First-principles data

crystal; symmetry; system; theory; remark; max. power factor/τ (T = 300 K) [×10¹⁰ W/(m K² s)]; max. power factor/τ (T = 600 K) [×10¹⁰ W/(m K² s)]; max. power factor/τ (T = 900 K) [×10¹⁰ W/(m K² s)]
cooperite (platinous sulfide); -; holes; r²SCAN + SOC; The undoped crystal's own electrons and holes change the coefficient by 10 μV/K or more up to 10¹⁸ per cm³ at 600 K and up to 10¹⁹ at 900 K, and the second set's often at heavier doping and lower temperature too. Those values, of which some even have their sign reversed, hang on the gap, and on giving electrons and holes the same relaxation time. r2SCAN usually makes a gap too narrow. HSE06 gives these bands a gap of 1.48 eV; 16; 49; 84
orthorhombic bismuth indate; Pnma; n-type conduction; r²SCAN + SOC; -; 11; 24; 31
Li3Zn2SbO6; C2/m; holes; r²SCAN + SOC; -; 24; 42; 48
orthorhombic silver indium disulfide; -; n-type conduction; r²SCAN + SOC; -; 1.5; 4.0; 7.2